Calculated properties

DD-PBE0 on HSE06 geometries gives the point defect Ir_{Ti} in tetragonal strontium titanate in I4/mcm (charge 0, spin 1/2, about C1 symmetry, nucleus: O with 2 Ti at 1.89 to 2.03 Å and 2 Sr at 2.67 to 2.69 Å, 4.26 Å from the atom with the most spin) (remark: some of the distortion may be the host's own) a ¹⁷O isotropic hyperfine coupling constant of -1.11 MHz, an anisotropic ¹⁷O hyperfine coupling constant b (A∥ = a + 2b) of -1.40 MHz, an eQV_zz/h at the ¹⁷O nucleus of -0.94 MHz and a spin density integrated over the atom's Voronoi cell of 0.008 electrons.

rev-vdW-DF2 gives the elementary step MoO2Br2* + SiH3* → MoO2Br* + SiH3Br* on Si-terminated Mo5Si3(110) (remark: this method missed its lab check; a much lower path may exist; further bonds break past the saddle) an E_TS − E_IS, with the reactants adsorbed separately as the initial state of 2.17 eV.

RPBE//r2SCAN+rVV10 gives the reaction O-AlMeCl* + O3 → O-AlCl(CH2-OOOH)* (oxidant's insertion; following O-H* + AlMe2Cl → O-AlMeCl* + CH4; the grafted Al is bonded to one O and one OH of the surface) on α-cristobalite SiO2(101) surface with a single-silanol density of 4.9 nm⁻² (slab model with a 1.63 nm² lateral cell) (remark: not checked against measurements; one determinant describes ozone poorly; the saddle may be that of another motion) a barrier height referenced to the adsorbed state of 0.65 eV, a ΔE_TS with reactants at infinite separation as reference of 0.69 eV, an energy barrier of the reverse step of 2.07 eV and a ΔE‡_overall, largest rise from any state to a subsequent one of 0.69 eV.

harmonic transition-state theory on rev-vdW-DF2 predicts that H2(ads) → 2 H(ads) on Co/Si-terminated CoSi(100), Cl precoverage 8.5 nm⁻² (slab area 1.17 × 10⁻¹⁴ cm² per cell) (remark: this method missed its lab check on clean surfaces' barriers; the surface itself rearranges; any barrier to entering the layer is left out) has a log10 of the probability of reaction per impinging gas molecule at 300 °C, provided the layer does not block it of -3.2.